With HSE, we obtain for the Ti-Ta-W compound TiTa2W3 [P-3m1, No. 164] an electronic density of states near the Fermi level (within about 0.2 eV) of 0.848 states/eV per atom. Calculations on ZrTiNi2Ge4 [P4mm] (at 20 GPa) with MS0 yield an electronic density of states near the Fermi level (within about 0.2 eV) of 0.600 states/eV per atom. With HSE, we obtain for zirconium tantalum aluminum carbide (ZrTaAlC) [P63mc, No. 186] an electronic density of states near the Fermi level (within about 0.2 eV) of 0.270 states/eV per atom. Calculations on TiAl3 [Pmmm] with BEEF-vdW yield an electronic density of states near the Fermi level (within about 0.2 eV) of 0.550 states/eV per atom. Calculations on the Ru-Ni-Cu compound RuNiCu4 [P4/mmm, No. 123] with r²SCAN yield an electronic density of states near the Fermi level (within about 0.2 eV) of 0.657 states/eV per atom, an intraband plasma frequency ωp (isotropic average) of 5.665 eV, a ħω_p,ab of 6.299 eV, an intraband plasma frequency ωp (E ∥ c) of 4.114 eV, a mean ρ0 × λ over crystal directions of 7.959 10⁻¹⁶ Ω m² and a basal-plane resistivity scaling figure of merit (ρ0λ) of 6.383 10⁻¹⁶ Ω m². With HSE, we obtain for Tl4As3Bi [P-43m, No. 215] an electronic density of states near the Fermi level (within about 0.2 eV) of 0.051 states/eV per atom. With HSE, we obtain for A15 V3Sn [Pm-3n] an electronic density of states near the Fermi level (within about 0.2 eV) of 0.806 states/eV per atom. With HSE, we obtain for the Au-Ag compound AuAg2 [C2/m, No. 12] (-2.25% biaxial strain in the (001) plane, other dimensions held) an electronic density of states near the Fermi level (within about 0.2 eV) of 0.218 states/eV per atom, an energy difference ΔE with respect to the unstrained lattice of 14.37 meV per atom and an avg. in-plane stress (+ = tension) of -6.215 GPa.